DFT results

1. RuV$_2$O$_7$ in Pnna, orthorhombic: r2SCAN+rVV10 enthalpy of formation -2.06 eV per atom
2. CaNb$_2$S$_6$ in P$\bar{1}$, triclinic: r2SCAN enthalpy of formation -1.28 eV per atom
3. MnCoGe2 in Pmmm: r2SCAN enthalpy of formation -0.08 eV per atom
4. Al2W3N6 in P6322: r2SCAN enthalpy of formation -0.96 eV per atom
5. AgSn$_2$Bi$_3$ in R3m, rhombohedral: r2SCAN+rVV10 enthalpy of formation 0.04 eV per atom
6. TiIn$_2$Ge in P2$_1$/c, monoclinic: r2SCAN enthalpy of formation -0.28 eV per atom
7. half-Heusler MgCuSb: PBEsol enthalpy of formation -0.29 eV per atom
8. Ag$_2$SiO$_5$ in I4$_1$/a, tetragonal: r2SCAN enthalpy of formation -0.97 eV per atom
9. Sc$_6$Si in P$\bar{1}$, triclinic, treated as non-magnetic: r2SCAN enthalpy of formation -0.23 eV per atom
10. In$_4$B in R$\bar{3}$m, rhombohedral: r2SCAN enthalpy of formation 0.10 eV per atom
11. MgB$_2$C$_2$ in Pnnm, orthorhombic: r2SCAN+rVV10 enthalpy of formation -0.23 eV per atom
12. Ba2Si(BF4)2F6 in C2/m: r2SCAN enthalpy of formation -3.62 eV per atom
13. MgFe10V6O24 in C2/m: r2SCAN enthalpy of formation -2.08 eV per atom
14. La$_2$CoTiS$_5$ in Cmc2$_1$, orthorhombic: r2SCAN+rVV10 enthalpy of formation -1.92 eV per atom
15. SnMoN in Pmc2$_1$, orthorhombic: r2SCAN+rVV10 enthalpy of formation -0.31 eV per atom
16. BiNi$_3$O$_6$ in Pc, monoclinic: r2SCAN+U+rVV10 enthalpy of formation -1.01 eV per atom